Simulation summary

crystal & symmetry & system & method & remark & result \\
\hline
clean RuAl(110) surface & - & ordered monolayer of the carboxylic acid C9H18O2 (R-COOH → RCOO* + ½ H2, R = octyl), 5.32 molecules/nm², 2 per cell & rev-vdW-DF2 & this kind of calculation missed its lab check; r2SCAN+rVV10's magnetism here may be an artefact; such tilts were far too large & average tail tilt angle from the surface normal 32 degrees \\
indium zinc oxide (amorphous, 2 In per 1 Zn) & - & In atom (bonded to 6 O; 2.69 Å from the defect) at interstitial H (charge +1; as a hydroxyl; nearest metals In at 2.6 Å, In at 2.7 Å, In at 2.8 Å, In at 2.9 Å and In at 3.0 Å) & LAK on r2SCAN geometries & such values missed their lab check, which had only other elements; a learned potential made the glass & C_Q (e²qQ/h) of ¹¹⁵In 136 MHz \\
non-crystalline In–Ga–Zn oxide with [In]:[Ga]:[Zn] = 4:1:1 & - & O atom (bonded to 1 In and 2 Zn; 3.02 Å from the defect) at interstitial H (charge +1; as a hydroxyl; nearest metals Ga at 2.3 Å, Ga at 2.6 Å, In at 2.7 Å, Zn at 3.2 Å and In at 3.2 Å) & HSE06 on r2SCAN geometries & such values missed their lab check; a learned potential made the glass & ¹⁷O quadrupolar coupling constant C_Q 5.33 MHz \\
non-crystalline Ga$_2$O$_3$ & - & O atom (bonded to 3 Ga at 1.82 to 2.11 Å), defect-free, melt-quenched sample 5 & r2SCAN with semicore states & such values missed their lab check; a learned potential made the glass & ¹⁷O quadrupolar coupling constant C_Q 4.80 MHz \\
BP (F-43m) with C on 1.56% of the P sites (6.7×10²⁰ cm⁻³) & - & periodic array of neutral dopants, at the undoped r2SCAN lattice, no spin-orbit coupling & TASK on r2SCAN geometries & the same calculation in HSE06 missed its lab check & theoretical host band gap change from the same number of free holes alone (jellium countercharge, no dopant atoms) 0.010 eV; m*$_{opt}$ (undoped host + jellium, same hole concentration) 0.354 m0; unscreened plasma frequency ħω_p (undoped host, same hole density, compensating jellium) 1.62 eV \\
amorphous In-Ga-Zn oxide (In:Ga:Zn = 2:1:2) & - & In atom (bonded to 5 O at 2.15 to 2.27 Å), defect-free, quenched sample 6 & LAK on r2SCAN geometries & such values missed their lab check, which had only other elements; a learned potential made the glass & C_Q (e²qQ/h) of ¹¹⁵In 193 MHz \\
monoclinic ZrO2 & P21/c & Mo on Zr's site, charge +1, spin 1/2, about C1 symmetry, nucleus: Zr with 7 O at 2.03 to 2.28 Å, 3.32 Å from the atom with the most spin & PBEsol on HSE06 geometries & hardly checked against measurements for such a metal; the isotropic part lacks core polarization & ⁹¹Zr anisotropic hyperfine coupling constant b (A∥ = a + 2b) -0.70 MHz \\
gallium antimonide & F$\bar{4}$3m & Cu_i at the 90° Ga-core Shockley partial, Burgers vector 1/6⟨112⟩, line along ⟨110⟩, glide plane (111), core structure: glide set, with the double-period reconstruction, one defect per 17.3 Å of line & dielectric-dependent r2SCAN hybrid on r2SCAN geometries & the same calculation in r2SCAN missed its lab check in Si; includes the potential of a charged line, which depends on the cell; an electronic state is unsure & binding energy to the dislocation in charge state +1 (positive = attractive) 0.74 eV \\